According to DFT (PBEsol), YSc2BN4 (Pmmm) has a lowest optical phonon at the zone centre (negative if imaginary) of -591.1 cm⁻¹.
At the vdW-DF2 level, Sn2PbTe3 (P-3m1) shows a volume of 38.6 Å³ per atom.
According to optPBE-vdW, Zn3Ti9CN2 (P-3m1) (remark: doubtful: it includes the strain energy of another functional's geometry) has a formation energy of -0.80 eV per atom.
According to HSE12, SnNiAu2 (P4/nmm) (remark: doubtful: it relaxed to a cell whose proportions differ from the given one's by over 8%) has a theoretical band gap of 0.00 eV.